Calculated properties

* CsAuZnSe2 (Cmme), +3.38% shear strain between [001] and [100]: r2SCAN meta-GGA ε(0) 9.6
* TaRh2Ni (P4/mmm): r2SCAN meta-GGA electronic density of states near the Fermi level (within about 0.2 eV) 0.822 states/eV per atom, average Fermi velocity 2.774 10⁵ m/s